| Formula | Symmetry | Theory | Remark | Result |
|---|---|---|---|---|
| PuPS₄ | No. 2 | HSE06 hybrid DFT | - | theoretical direct gap E_g^dir 2.73 eV |
| C₁₂H₂₈Cs₂MgN₁₂O₂₂ | No. 2 | HSE06 hybrid DFT | - | theoretical direct gap E_g^dir 6.08 eV; theoretical band gap with SOC 6.06 eV |
| Ag₃RhCl₆ (silver rhodium chloride) | No. 14 | r2SCAN meta-GGA | - | theoretical direct gap E_g^dir 1.37 eV |
| K₂CdPuS₄ (potassium cadmium plutonium sulfide) | No. 10 | HSE06 hybrid DFT | - | theoretical direct gap E_g^dir 1.53 eV |
| RbU(PO₄)₂ | No. 164 | HSE06 hybrid DFT | - | theoretical direct gap E_g^dir 4.03 eV |
| La2UPuN6 | P21/c | HSE06 hybrid DFT | - | theoretical direct gap E_g^dir 1.91 eV |
| C₉H₁₀N₄O₂S | No. 2 | HSE06 hybrid DFT | - | theoretical direct gap E_g^dir 3.92 eV; theoretical band gap with SOC 3.86 eV |
| Y₂MgTe₄ (yttrium magnesium telluride) | No. 227 | HSE06 hybrid DFT | - | theoretical direct gap E_g^dir 1.30 eV; theoretical band gap with SOC 0.99 eV; theoretical lowest direct bandgap including spin-orbit interaction 0.99 eV |
| Cs₂NbIBr₅ | No. 107 | HSE06 hybrid DFT | - | theoretical direct gap E_g^dir 1.20 eV |
| ZnVF5 | C2/c | r2SCAN+U | - | theoretical direct gap E_g^dir 1.97 eV |
| CuPO₃ | No. 148 | HSE06 hybrid DFT | - | theoretical direct gap E_g^dir 3.74 eV; theoretical band gap with SOC 3.58 eV |
| Cs₂Pd(N₃)₄ | No. 14 | HSE06 hybrid DFT | - | theoretical direct gap E_g^dir 3.03 eV; theoretical band gap with SOC 2.99 eV |
| Ca₂LaInTe₄ (calcium lanthanum indium telluride) | No. 10 | HSE06 hybrid DFT | - | theoretical direct gap E_g^dir 0.78 eV; theoretical band gap with SOC 0.22 eV; theoretical lowest direct bandgap including spin-orbit interaction 0.76 eV |
| BaPbCu₂F₈ (barium lead copper fluoride) | No. 97 | HSE06 hybrid DFT | - | theoretical direct gap E_g^dir 4.86 eV; theoretical band gap with SOC 4.77 eV |
| In2GeS | I-42d | r2SCAN+rVV10 | - | theoretical direct gap E_g^dir 0.40 eV |
| CsPbAsBr6 | P312 | HSE06 hybrid DFT | - | theoretical direct gap E_g^dir 3.64 eV; theoretical band gap with SOC 3.34 eV; theoretical lowest direct bandgap including spin-orbit interaction 3.41 eV |
| CsAuCl₄ (cesium gold chloride) | No. 15 | r2SCAN+rVV10 | - | theoretical direct gap E_g^dir 2.06 eV; theoretical band gap with SOC 1.97 eV |
| Ba₃MgTiWO₉ | No. 186 | HSE06 hybrid DFT | - | theoretical direct gap E_g^dir 4.34 eV; theoretical band gap with SOC 4.29 eV; theoretical lowest direct bandgap including spin-orbit interaction 4.29 eV |
| AcAg(SeO₃)₂ | No. 148 | r2SCAN meta-GGA | - | theoretical direct gap E_g^dir 4.04 eV; theoretical band gap with SOC 3.91 eV |
| SrBiO₃ (strontium bismuth oxide) | No. 12 | GW (G₀W₀@r2SCAN) | - | theoretical direct gap E_g^dir 2.12 eV; Z factor at the valence band edge 0.73; quasiparticle weight at the conduction band minimum 0.75; theoretical band gap with SOC 1.26 eV; theoretical lowest direct bandgap including spin-orbit interaction 2.07 eV |
| RbFe₂Se₃ (rubidium iron selenide) | No. 63 | HSE06 hybrid DFT | - | theoretical direct gap E_g^dir 2.17 eV |
| HfTiIr₂Sb₂ (hafnium titanium iridium antimonide) | No. 6 | HSE06 hybrid DFT | - | theoretical direct gap E_g^dir 1.86 eV; theoretical band gap with SOC 1.64 eV; theoretical lowest direct bandgap including spin-orbit interaction 1.74 eV |
| W₂MoSe₂S₄ | No. 187 | HSE06 hybrid DFT | - | theoretical direct gap E_g^dir 1.59 eV; theoretical band gap with SOC 1.43 eV; theoretical lowest direct bandgap including spin-orbit interaction 1.45 eV |
| ZnNiGe2O6 | P21/c | r2SCAN+U | - | theoretical direct gap E_g^dir 2.67 eV |
| Gd₂HfO₅ (gadolinium hafnium oxide) | No. 63 | HSE06 hybrid DFT | - | theoretical direct gap E_g^dir 5.59 eV; theoretical band gap with SOC 5.41 eV |
| Sr3YIrO6 | R-3c | HSE06 hybrid DFT | - | theoretical direct gap E_g^dir 3.91 eV; theoretical band gap with SOC 3.68 eV; theoretical lowest direct bandgap including spin-orbit interaction 3.75 eV |
| K₂NaGaP₂ (potassium sodium gallium phosphide) | No. 72 | HSE06 hybrid DFT | - | theoretical direct gap E_g^dir 2.26 eV; theoretical band gap with SOC 2.26 eV |
| RbHg₂MnBr₈ (rubidium mercury manganese bromide) | No. 2 | HSE06 hybrid DFT | - | theoretical direct gap E_g^dir 1.37 eV; theoretical band gap with SOC 1.17 eV |
| KCaTmBr₆ (potassium calcium thulium bromide) | No. 163 | HSE06 hybrid DFT | 4f levels left out | theoretical direct gap E_g^dir 5.94 eV |
| MoO2(TeO3) | Cc | HSE06 hybrid DFT | - | theoretical direct gap E_g^dir 3.28 eV; theoretical band gap with SOC 3.22 eV; theoretical lowest direct bandgap including spin-orbit interaction 3.28 eV |
| AcTeCl | P4/nmm | HSE06 hybrid DFT | - | theoretical direct gap E_g^dir 1.61 eV; theoretical band gap with SOC 1.24 eV; theoretical lowest direct bandgap including spin-orbit interaction 1.24 eV |
| Cs₃FeO₃ (cesium iron oxide) | No. 14 | r2SCAN+U | - | theoretical direct gap E_g^dir 2.75 eV |